According to HSE06+D3(BJ)//r2SCAN+rVV10, Ti_6 on unpassivated Si(100) p(2×2) (buckled-dimer reconstruction) (lowest-energy isomer identified, without surface reaction) (remark: the same calculation in r2SCAN+rVV10 missed its lab check; an atom lies within the surface; a larger cell may hold a lower, longer shape; rests on an intact structure that is metastable against reacting with the surface; the program warned about an electronic state; the flat form isn't level) has an Eb = [n E_adatom/slab − E_cluster/slab − (n − 1) E_slab]/n of 0.16 eV, a binding energy per atom relative to free atoms (positive = bound) of 4.69 eV and a dissociation energy into adsorbed 4-atom and 2-atom clusters of 0.42 eV.